Calculated properties

## CaYSi4 [I-4m2]
r2SCAN results
shear modulus: 40 GPa
E-modulus: 103 GPa

## Ca<sub>2</sub>PrAs<sub>2</sub>Br [P-3m1], temperature: 300, mass of: Br, mass: 20.0
Boltzmann equation in r2SCAN+rVV10, with Br's mass set to 20 results
coherence fraction κ<sub>C</sub>/(κ<sub>P</sub> + κ<sub>C</sub>) at 300 K from r2SCAN BTE calculations with one element's mass modified: 3.18 %
relative weight of four-phonon processes in the scattering of heat-conducting phonons at 300 K after changing the mass of one atomic species (r2SCAN Boltzmann transport): 12.1 %
mean free path Λ<sub>50</sub> at which the normalized cumulative κ<sub>lat</sub> reaches 0.5 (r²SCAN BTE, one element's mass modified, T = 300 K): 14.4 nm
a-axis lattice thermal conductivity κ<sub>lat</sub> at 300 K with mass substitution on one element (r2SCAN, phonon BTE): 4.02 W/m·K
b-direction κ<sub>ph</sub> at 300 K from the Peierls–Boltzmann equation at the r²SCAN level, with one element assigned a different atomic mass: 4.02 W/m·K
κ<sub>L</sub> along c at 300 K (r2SCAN BTE, mass of one atomic species changed): 1.70 W/m·K